crystal	space group	case	theory	calculated direct gap Eg,dir [eV]
SnPtSe₄	-	2D sheet, in-plane strain: +0.5%, biaxial	PBEsol	1.278
Sn2GeSi	P3m1	at 4.5 GPa	HSE06	0.425